First-principles data

tetragonal Mg-Pd-Au compound MgPdAu6 in I4/mmm, #139
functional: LDA
D(E) averaged from about 0.2 eV below to about 0.2 eV above EF: 0.310 states/eV per atom

YAgSSe in P21
functional: PET-MAD-S 1.6 (machine-learned potential)
remark: without LO-TO splitting
highest-frequency Γ mode without LO–TO splitting: 288 cm^-1

cubic magnesium hexafluorogermanate (MgGeF6) in Fm-3m, #225, same cell size and shape as MgTiF6
functional: LDA
computed VBM–CBM gap: 5.2 eV

cubic magnesium lead oxide (MgPb3O4) in P-43m, #215
functional: HISS
computed direct band gap: 2.218 eV
direction-averaged hole mass mh (harmonic mean): 0.901 m_e

tetragonal tin silicide (Sn7Si) in I-42m, #121
functional: LDA
D(E) averaged from about 0.2 eV below to about 0.2 eV above EF: 0.482 states/eV per atom

monoclinic Ba-Zn-Al compound Ba2Zn3Al in Cm, #8
functional: PBEsol
unit-cell edge length a: 11.07 Å
unit-cell parameter b: 4.713 Å
c-axis length: 8.024 Å
density: 5.404 g/cm³
mean distance to the closest neighbouring atom: 2.861 Å
cell angle beta (conventional cell): 133.0 degrees

Al4P3As in P-4m2
functional: PET-OMat-S (machine-learned potential)
VRH shear modulus G: 45.01 GPa
E_VRH: 113.3 GPa
C11: 146.9 GPa
C12: 30.87 GPa
C13: 57.75 GPa
C33: 119.0 GPa

cubic Ir-Rh-Cd-Al compound IrRhCdAl in F-43m, #216
functional: PBEsol
K0: 205 GPa

Rb3AuI2 in I4/mmm
functional: r2SCAN+D3(BJ)
remark: doubtful
direction-averaged hole mass mh (harmonic mean): 1.934 m_e

Ca3Cu2 in Immm
functional: HISS
remark: doubtful: it relaxed to a cell whose proportions differ from the given one's by over 8%
computed VBM–CBM gap: 0.0 eV

In2Ga2As3Sb in Amm2
functional: r2SCAN
formation energy from the elements: -0.3 eV per atom

orthorhombic tantalum tungsten boride (Ta2WB4) in Immm, #71
functional: r2SCAN+SOC
cell volume per atom: 10 Å3/atom

triclinic MgCdAg2Sc2Te6 in P1, #1
functional: MS0
remark: doubtful
direction-averaged hole mass mh (harmonic mean): 0.826 m_e

Al3BAs4 in R3m
functional: HLE17
computed direct band gap: 0.517 eV

rhombohedral hafnium mercury telluride (HfHgTe2) in R-3m, #166
functional: PET-OMAD-S (machine-learned potential)
remark: without LO-TO splitting
highest-frequency Γ mode without LO–TO splitting: 189 cm^-1

BaCaAuGa in R3m, on the lattice of BaCaIrGa
functional: WC
remark: doubtful
mean Fermi velocity ⟨vF⟩: 3.106 10⁵ m/s